Computed values

| compound | space group | case | functional | remark | calculated band gap [eV] |
|---|---|---|---|---|---|
| orthorhombic Pd14BiPbAs4 | Cmmm, no. 65 | - | DFT-PBEsol | - | 0.00 |
| orthorhombic WTi2VO8 | Cmmm, no. 65 | (100) surface, 9.8 Å thin film | DFT-HSE06 | not the ground state | 0.95 |
| monoclinic InGa3AsSb3 | Cm, no. 8 | (010) surface, 8.3 Å thin film | DFT-HSE06 | - | 0.00 |
| monoclinic KTlO | C2/m, no. 12 | - | HSEsol | - | 1.78 |
| triclinic Cr3OsS4 | P-1, no. 2 | - | r2SCAN+rVV10 | - | 0.00 |
| YIrSn | Pnma | (001) surface, 8.0 Å film | DFT-PBEsol | - | 0.00 |
| tetragonal Co2VGe2 | I4/mmm, no. 139 | - | DFT-HSE06 | - | 0.00 |
| tetragonal W2Al5 | P4/mbm, no. 127 | (100) surface, 4.6 Å thin film | WC | - | 0.00 |
| CaMgAuIn | - | (110) film, about 12 Å thick (on the ordered crystal's own axes), with Al for the outermost In | DFT-r2SCAN | - | 0.00 |
| monoclinic FePdSb4 | P21/c, no. 14 | - | DFT (LDA) | - | 0.00 |
| orthorhombic WPt3 | Pmmn, no. 59 | - | DFT-HSE06 | - | 0.00 |
| Ca2Ag | I4/mcm | (101) surface, 12.2 Å film | HSEsol+SOC | - | 0.00 |